DFT results

* monoclinic Cd1 S2 Zn1 (010) [#8], 9.8 Å thick film: r²SCAN electron affinity 3.88 eV
* orthorhombic O1 Sr2 Te1 (010) [#63], 14.6 Å thick film: PBEsol electron affinity 1.61 eV
* monoclinic Ge1 O4 Si1 (001) [#14], 4.7 Å thick film: AM05 electron affinity 3.56 eV
* orthorhombic Bi1 Ca1 Na3 Sb2 Sr2 (010) [#38], 20.9 Å thick film: vdW-DF2 electron affinity 2.84 eV
* monoclinic AlNbO$_{4}$ (001), 6.2 Å thick film: r²SCAN electron affinity 2.98 eV
* rhombohedral As3 Ga3 In1 P1 (11$\bar{2}$0) [#160], 4.0 Å thick film: AM05 electron affinity 3.43 eV
* tetragonal F1 I1 Pb1 [#129], ultrathin sheet, layer number N = 1: r²SCAN+rVV10 electron affinity 4.13 eV
* tetragonal Br4 I2 Rb2 Te1 (101) [#87], 6.4 Å thick film: BEEF-vdW electron affinity 4.03 eV
* orthorhombic Pb3 Se1 Te2 (010) [#59], 9.5 Å thick film: HSE06 electron affinity 3.56 eV
* Cl2 Hf1 S2, tellurium at the chlorine position in a sheet, 1-in-12 replacement: HSE06 (remark: doubtful) electron affinity 4.99 eV
* FrAsSe3 [P21], (100) surface, 4.9 Å film: r²SCAN electron affinity 3.60 eV
* hexagonal Al2 O3 (10$\bar{1}$0) [#194], 10.5 Å thick film: r²SCAN+D3(BJ) electron affinity 3.17 eV; vs measured: Al2 O3 (amorphous): electron affinity 3 eV
* RbIrTe2 [R-3m], (11-20) surface, 10.3 Å film: PBEsol electron affinity 3.23 eV
* orthorhombic Ag1 In1 Te2 (010) [#33], 4.5 Å thick film: N12-SX electron affinity 3.21 eV
* Li2ZrF6 [P-31m], (11-20) surface, 10.0 Å film: vdW-DF2 electron affinity 3.11 eV
* tetragonal Cd1 Hg1 S2 (110) [#122], 4.1 Å thick film: r²SCAN electron affinity 4.04 eV
* orthorhombic Cs2 Mn1 O4 Rb1 (100) [#44], 15.7 Å thick film: HISS electron affinity 1.51 eV
* tetragonal Pb3 S4 Se1 Sn2 (100) [#107], 8.3 Å thick film: HSE06 electron affinity 3.25 eV
* monoclinic Br2 Co1 Cr1 S2 [#11], ultrathin sheet, number of layers: 2: HSE03 electron affinity 5.21 eV
* monoclinic Hf2 S3 Se1 [#6], ultrathin sheet, number of layers: 3: LDA electron affinity 5.44 eV
* Mo2 S1 Se3, tellurium at the selenium position (site 2 of 3) in a sheet, 1-in-18 replacement: PBEsol (remark: doubtful) electron affinity 4.10 eV
* orthorhombic Se3 Ta1 Tl1 (010) [#62], 3.6 Å thick film: HSE06 electron affinity 4.74 eV
* K1 Na2 Sb1, (110)-oriented slab, ≈8-Å-thick layer: r²SCAN electron affinity 2.80 eV
* tetragonal Cl1 Eu1 F1 (100) [#129], 4.0 Å thick film: r²SCAN electron affinity 2.06 eV